compound & space group & system & method & remark & result \\
\hline
beta-silicon nitride & - & C–Ge defect pair (C$_{\mathrm{N}}$–Ge$_{\mathrm{Si}}$), charge 0, spin 1/2, on the N site with 3 Si at a mean 1.73 Å, about Cs symmetry, nucleus: Ge with 3 N at 1.82 Å and 1 C at 1.86 Å, part of the defect, 1.86 Å from the atom with the most spin & DD-PBE0 on HSE06 geometries & the isotropic part lacks core polarization & isotropic ⁷³Ge hyperfine coupling a 21.7 MHz; axial ⁷³Ge hyperfine coupling b (A∥ = a + 2b) -0.72 MHz \\
Mo_Ti in a-TiN & - & averaged over the different sites & DFT (r2SCAN) & a learned potential made the glass & Bader charge of Mo 1.12 e; Bader volume of Mo 14.9 Å³; magnetic moment of Mo 0.0 μB; distance from Mo to its nearest atom 2.02 Å \\
MeNH2 adsorbed on hydroxylated anatase TiO2(001), with 4.7 terminal OH per nm² & - & coverage 0.78 per nm², intact & r2SCAN+rVV10 & the real surface's reconstruction is left out; at best metastable, as a reacted form is lower in r2SCAN+rVV10 & net Bader charge on the adsorbate 0.15 e; vacuum level shift on adsorption -0.59 eV \\
reactant complex of the gas-phase ligand exchange Ir(acac)(CO)2 + BCl3 → IrCl(CO)2 + BCl2OC(CH3)(CHC(CH3)(O)) & - & singlet; acac: acetylacetonate & PBE0-D3(BJ)//ωB97X-D3(BJ) & not checked against measurements & enthalpy at 298 K relative to the separated reactants -8.3 kJ/mol \\
F occupying the oxygen site in amorphous 10:1:1 In-Ga-Zn oxide & - & E$_F$ = E$_C$, relative to ½F$_2$ and ½O$_2$, O site with In neighbors at 2.15, 2.15, 2.21 and 2.21 Å in the pristine host & DFT (r2SCAN) & a learned potential made the glass; not checked against measurements; one site in one model; in a larger cell the conduction band may take its electrons & formation energy (charge -1) 3.08 eV \\
B-site Ti substitutional in a freestanding hexagonal BN sheet & - & - & dielectric-dependent range-separated hybrid r2SCAN & - & most stable charge with Fermi level in mid gap 0.00 e; highest stable charge 1 e; lowest stable charge -1 e \\
SiI$_4$/C49-TiSi$_2$(021) (Si-terminated, a < c < b) & - & - & optB88-vdW//rev-vdW-DF2 & the same calculation in rev-vdW-DF2 missed its lab check on binding energies; some starts fell apart, so it may be short-lived & harmonic free energy of adsorption at 10 Pa (200 °C) 0.56 eV; harmonic free energy of adsorption at 10 Pa (300 °C) 0.83 eV; harmonic free energy of adsorption at 10 Pa (400 °C) 1.08 eV \\
bare Cu(111) & - & reaction [C5HF6O2]* + Ru(tmm)(CO)3 → [C5HF6O2]Ru(tmm)(CO)2* + CO (Ru(tmm)(CO)3 = tricarbonyl(trimethylenemethane)ruthenium) at a full inhibitor layer of hexafluoroacetylacetone (enol) (bound by Hhfac → C5HO2F6* + ½ H2; 2.7 per nm²), 1.48 nm² cell, gas at 10 Pa & transition-state theory on rev-vdW-DF2//r2SCAN+rVV10 & not checked against measurements; an unconfirmed saddle; with estimated vibrations & Arrhenius activation energy of the reaction from the adsorbed state (250 °C) 2.23 eV; log10 of the rate constant of the reaction from the adsorbed state in s⁻¹ (250 °C) -8.5; log10 of the reverse rate constant in s⁻¹ (250 °C) 8.3; log10 of the reaction probability per collision (250 °C) -24.1 \\
LaSn & Cmcm, No. 63 & r2SCAN-relaxed structure, c < a < b & r2SCAN+SOC & - & mean Fermi velocity 3.92 ×10⁵ m/s \\
HfO$_2$/SiO$_2$ on (001) Si$_{0.75}$Ge$_{0.25}$ coherently strained to silicon & - & O atom (bonded to 3 Hf at 1.95 to 2.23 Å; 0.1 Å into the amorphous SiO2 from the SiO2/HfO2 interface nearest the channel's lower face) in a stack & r2SCAN ΔSCF on HSE06 geometries & atoms' shifts narrowly missed their lab check; one small model of the interface; the alloy is an ordered stand-in; a final state kept from drawing electrons into an empty level & core-level O 1s binding-energy shift (relative to the mean line inside the amorphous SiO2 on the channel's upper face) -1.11 eV \\
Pd_ad on free-standing monolayer PdSe$_2$ (pentagonal) & - & - & hybrid DFT (HSE06) & such sites, shapes and spins missed their lab check & net spin moment (charge +1) 1 μB; net spin moment (charge 0) 0.0 μB; net spin moment (charge -1) 1 μB \\
transition state of the gas-phase reaction Hf(CH3O)3Cp + cyclo[NHSiH2NHSiH2] → Hf(cyclo[NSiH2NHSiH2])(CH3O)3 + CpH & - & singlet path; second reactant: a molecular model of a silazane ring of two Si; surface modeled: silicon nitride & ωB97X-D3(BJ) & - & Hf-C distance (breaking bond) 2.74 Å; Hf-C Mayer bond order (breaking bond) 0.54; H-N distance (breaking bond) 1.48 Å; H-N Mayer bond order (breaking bond) 0.22; Hf-N distance (forming bond) 2.18 Å; Hf-N Mayer bond order (forming bond) 0.63 \\
clean cobalt (0001) surface & - & WF6 adsorbed, 10 Pa gas pressure, 0.84 nm² cell & transition-state theory on optB88-vdW//r2SCAN+rVV10 & not checked against measurements & log10 of the equilibrium fractional coverage by the intact molecule, ignoring reactions (250 °C) -10.5 \\
amorphous SiBCN with 8% H (modelled as Si28B24N54C8H10) & - & one triplet O2 molecule & transition-state theory on PBE0-D3(BJ) on r2SCAN+rVV10 geometries & not checked against measurements; the glass is a bond-switching model; the search can miss sites where the gas takes an electron or reacts; may hold only below about 10^5 Pa; for the intact gas, which may also react with the glass; may be too low, as a cell with no path isn't counted; uncertain by an order of magnitude or more; a real film may be far more permeable; in some cells another electronic state may be lower, or the gas reacts beyond the saddle, or counted from a lower form of the glass, or the gas is partly an ion, which semilocal DFT favours, or some of the gas's spin passes to the glass & log10 of the permeability in mol/(m s Pa) (dilute gas, 25 °C, median over 4 cells) -36.8 \\
(010)-oriented α-MoO$_3$ with 3.1 HF/nm² adsorbed on a previously adsorbate-free surface & - & reaction HF(g) → HF(surface, split or whole), simulation cell with a 1.29 nm² cross-section parallel to the surface & RPA@PBEsol//r2SCAN+rVV10 & not checked against measurements; the slab may be too thin & mean reaction energy (from zero up to this coverage) -0.30 eV \\
silanol-terminated (101) alpha-cristobalite SiO$_2$ with 4.9 Q³ Si-OH sites per nm² & - & ordered monolayer of the aminosilane C10H12F5NSi (O-H* + R-SiMe2(NMe2) → O-SiMe2R* + HNMe2, R = pentafluorophenyl), 2.45 molecules per square nanometre, with 2 in the computational cell & r2SCAN+rVV10 on rev-vdW-DF2 geometries & this kind of calculation missed its lab check; such changes were mostly too negative & change in work function on coating (the step in the vacuum level, with no band bending) 0.19 eV \\
gas-phase dissociative electron attachment e⁻ + SiH3CH2SiH2Me → SiH3CHSiH2CH3 + H⁻ & - & parent molecule: 1,3-disilabutane & CCSD(T)//ωB97X-D3(BJ) & not checked against measurements & thermochemical threshold energy at 0 K 3.47 eV \\
IGZO & P2/m, No. 10 & N–vacancy defect pair (N$_{\mathrm{O}}$–V$_{\mathrm{Ga}}$), ordered-cation model, ground-state structure for each q & hybrid DFT (HSE06) & the pair may not be bound; the supercell may bias an open shell's anisotropy; not checked against measurements & lowest principal value of the elastic dipole (positive if it expands the crystal) (charge -3, Fermi level at the valence band top) 4.9 eV; middle principal value of the elastic dipole (positive if it expands the crystal) (charge -3, Fermi level at the valence band top) 12.7 eV; highest principal value of the elastic dipole (positive if it expands the crystal) (charge -3, Fermi level at the valence band top) 20.5 eV \\
amorphous indium gallium zinc oxide with an atomic ratio of In:Ga:Zn = 2:1:1 & - & In atom (neighbours O at 2.11, 2.13, 2.15, 2.20 and 2.34 Å; nearest metal Ga at 2.96 Å; 2.34 Å from the defect) at an O vacancy (charge +1; the missing O was bonded to 4 In; nearest metals In at 1.9 Å, In at 2.3 Å, In at 2.5 Å, In at 2.7 Å and In at 3.6 Å) & HSE06 on r2SCAN geometries & not checked against measurements; a learned potential made the glass; this method's Ga and In couplings were 30 to 70% too small in two measured radicals; the isotropic part lacks core polarization; this form is never the stable one in HSE06 & isotropic ¹¹⁵In hyperfine coupling 343 MHz; principal ¹¹⁵In hyperfine value (smallest in size) 322 MHz; principal ¹¹⁵In hyperfine value (middle in size) 324 MHz; principal ¹¹⁵In hyperfine value (largest in size) 384 MHz \\
hydrogenated amorphous silicon, with 10% H (modelled as H12Si108) & - & reaction Si-Si + H2 → Si-H + H-Si of one molecule with one Si-Si bond, at one 2.37 Å bond picked for a low transition state, with the attacked Si bonded to 4 Si, and the leaving Si to 4 Si at angles of 84°, 121° and 131° to the bond & transition-state theory on r2SCAN+rVV10 & not checked against measurements; a learned potential made the glass; other bonds change too; may be several orders of magnitude too high; the highest of 2 saddles; a higher saddle may lie on the way; no tunnelling or back reaction & log10 of the rate constant in s⁻¹ (once the molecule is beside the bond, 25 °C) -1.1 \\
amorphous Al$_2$O$_3$ film surface carrying 7.2 fluorine atoms per nm² & - & reaction Al* + 3 F* + 3 H(Me2amd)(g) → Al vacancy + Al(Me2amd)3(g) + 3 HF(g) (Me2amd = N,N'-dimethylacetamidinate) at a top Al atom (originally bonded to 2 O and 2 F), simulation cell with a 1.11 nm² cross-section parallel to the surface & HSE06-D3(BJ)//r2SCAN+rVV10 & r2SCAN+rVV10 missed its lab check on which materials etch; one patch of a glass that a learned potential made; the surface is metastable, as it has a lower form & overall reaction energy per atom removed 3.94 eV \\
Ru(dmbd)(CO)3 adsorbed on Ru(10-11) & - & dmbd: 2,3-dimethylbutadiene & r2SCAN+rVV10//rev-vdW-DF2 & the same calculation in rev-vdW-DF2 missed its lab check on binding energies; some starts fell apart, so it may be short-lived & harmonic free energy of adsorption at 10 Pa (200 °C) -3.66 eV; harmonic free energy of adsorption at 10 Pa (300 °C) -3.32 eV; harmonic free energy of adsorption at 10 Pa (400 °C) -2.99 eV \\
trigonal tellurium & - & interstitial F & hybrid DFT (HSE06) & a lower state may be missing; this method missed its lab check & highest stable charge 1 e; lowest stable charge -1 e \\
gaseous GeMeI⁺ & - & doublet, cation of: iodo(methyl)germanium & ωB97X-D3(BJ) & - & zero-point energy 0.995 eV; lowest harmonic wavenumber 83 cm-1; highest harmonic wavenumber 3204 cm-1 \\
the reaction TiCpCl3* + AlI2* → TiCpCl2* + AlClI2* on Al-terminated γ-TiAl(110) & - & - & optB88-vdW//rev-vdW-DF2 & the same calculation in rev-vdW-DF2 missed its lab check; the saddle is only one stage's, and another may be higher; DFT didn't follow the whole path; further bonds break past the saddle & activation barrier from the separately adsorbed reactants 0.21 eV \\
interstitial hydrogen in amorphous indium zinc oxide (In:Zn = 1:1) & - & simulation cell of 162 atoms, sample ID 3 & hybrid DFT (HSE06) & a learned potential made the glass; the activation energy is too high, to judge by measurements & long-range migration barrier from the deepest site (charge +1) 1.16 eV \\
wurtzite aluminum nitride & P6$_3$mc, No. 186 & B–O defect pair (B$_{\mathrm{Al}}$–O$_{\mathrm{N}}$), minimum-energy configuration at every charge state & DD-r2SCAN & not checked against measurements & lowest principal value of the elastic dipole (positive if it expands the crystal) (charge +1, Fermi level at the valence band top) -17.8 eV; middle principal value of the elastic dipole (positive if it expands the crystal) (charge +1, Fermi level at the valence band top) -11.2 eV; highest principal value of the elastic dipole (positive if it expands the crystal) (charge +1, Fermi level at the valence band top) -1.1 eV \\
substitutional Si_Hf defect at the (010) 180° domain wall of Pca2_1 HfO$_2$ & - & unflipped tetragonal distortion, zero polar-layer shift across the wall, q = 0, defect at x = 0, y = 0, z = 0 of the nonpolar parent cell, areal density 1/(53 Å²) on the wall & r2SCAN+rVV10 & not checked against measurements & size of its energy difference between the two domains 0.001 eV \\
gaseous Mo(allyl)(CO)2⁺ & - & singlet, cation of: (allyl)dicarbonylmolybdenum & r2SCAN-D4//ωB97X-D3(BJ) & - & electronic energy of the triplet relative to the singlet 0.34 eV \\
reaction O2* → 2 O* on Mo/Si-terminated tetragonal MoSi2(110) & - & - & optB88-vdW//rev-vdW-DF2 & not checked against measurements & reaction energy (each species adsorbed separately) -4.10 eV \\
LiMgPdSb & F-43m & - & PBEsol + Boltzmann transport with electron-phonon scattering & the same calculation in r2SCAN missed its lab check on Hall coefficients for a constant mean free path; the lattice has imaginary phonons at 295 K in one or more functionals & ordinary weak-field Hall coefficient at 295 K (negative if electron-like) 19.0 ×10⁻¹⁰ m³/C; phonon-limited Hall mobility at 295 K 41 cm²/(V s) \\
Ga dangling bond (backed by three As) with Si in place of the Ga near the interface of Al2O3 on In0.5Ga0.5As(110) & - & in In$_{0.5}$Ga$_{0.5}$As, 0.8 Å from interface 2 (lower (110) face of In$_{0.5}$Ga$_{0.5}$As, against Al$_2$O$_3$) & DFT (r2SCAN) & one site in one model; one charge is only metastable; the same calculation in HSE06 missed its lab check & transition level above valence band of In0.5Ga0.5As (+2/+1) -0.10 eV; transition level above valence band of In0.5Ga0.5As (+1/0) 0.32 eV \\